RP-type layered perovskite Sr2HfO4, monodomain epitaxial (001) film, misfit strain 0%, P42/ncm symmetry, a ≤ b in the ideal RP setting, at 0 K and constant strain by PBEsol (remark: not checked against measurements) → ⟨ε_s⟩ 20.6, static k value in the film thickness direction 14.7, zero-frequency relative permittivity along a 23.6, static dielectric tensor component ε_bb 23.6, total (ionic + electronic) dielectric constant in the c direction 14.7
polar orthorhombic (Pca21) Hf0.5Zr0.5O2, (101) film at -2% biaxial strain, one quasi-random Hf16Zr16O64 cell by r2SCAN (remark: not checked against measurements) → one third of the trace of the static dielectric tensor at fixed strain 22.4, ε_zz^S (static, z along the film normal) 23.4, average ion-clamped dielectric constant ε_∞ 4.88, clamped static relative permittivity along a (long axis) 20.0, b-axis static k value at fixed strain 23.0, ε_cc(0) at fixed strain, c being the polar axis 24.3
polar orthorhombic (Pca21) ZrO2 with Ba on 3.12% of the cation sites and compensating vacancies on 1.56% of the O sites, (001) film at -1% biaxial strain, one quasi-random Zr31BaO63 cell by PBEsol (remark: not checked against measurements) → one third of the trace of the static dielectric tensor at fixed strain 25.6, ε_zz^S (static, z along the film normal) 27.9, average ion-clamped dielectric constant ε_∞ 5.49, clamped static relative permittivity along a (long axis) 22.3, b-axis static k value at fixed strain 26.7, ε_cc(0) at fixed strain, c being the polar axis 27.9
monoclinic HfO2 of space group P21/c doped with Y at a 6.25% cation-site fraction and F at a 3.12% anion-site fraction, σ = 0, single SQS configuration, Hf30Y2O62F2 by r2SCAN → one third of the trace of the static dielectric tensor at fixed strain 17.4, lowest principal clamped static permittivity ε^S 14.5, intermediate principal value of the clamped static dielectric tensor 18.1, largest principal static ε_r at constant strain 19.5